First-principles data

Task: estimate the r2SCAN ΔSCF on r2SCAN+rVV10 geometries result for a C atom (in C2H6AlO; bonded to 3 H and C) of the adsorbed product of the step O-AlEt2* + H2O → O-AlEt(OH)* + C2H6 (earlier: AlEt3 monomer binds at O-H and loses Et as C2H6) on (101) face of alpha-cristobalite SiO2 carrying 4.9 hydroxyls per square nanometre as single silanols (coverage 0.61 per nm²) (remark: not checked against measurements; the product may have lower forms).
Answer: ΔEB(C 1s) relative to C bound to 3 H and C in the free Al(C2H5)3 molecule -0.55 eV, initial-state part of the C 1s shift (relative to C bonded to 3 H and C in gaseous AlEt3) 0.03 eV and final-state (screening) part of the C 1s shift (relative to C bonded to 3 H and C in gaseous AlEt3) -0.58 eV

Q: What does r2SCAN ΔSCF on r2SCAN+rVV10 geometries give for a C atom (bonded to H and 2 C, and to 2 Mo of the surface; one of 4 alike) of intact adsorbed Ru(EtCp)2 on bare Mo(110) slab (coverage 0.89 per nm²) (remark: not checked against measurements; partly dissociated, with a bond stretched by over 18%)?
A: The ΔEB(C 1s) after adding the work function Φ of the adsorbate-free surface, relative to C bound to H, 2 C and Ru in gaseous (EtCp)2Ru (1.43, 1.43 and 2.18 Å from its non-H neighbors) is -0.96 eV, the initial-state part of the C 1s shift (relative to C bonded to H, 2 C and Ru in gaseous Ru(EtCp)2, 1.43, 1.43 and 2.18 Å from its heavy neighbours, after adding the adsorbate-free surface's work function) is 1.66 eV and the final-state (screening) part of the C 1s shift (relative to C bonded to H, 2 C and Ru in gaseous Ru(EtCp)2, 1.43, 1.43 and 2.18 Å from its heavy neighbours, after adding the adsorbate-free surface's work function) is -2.62 eV.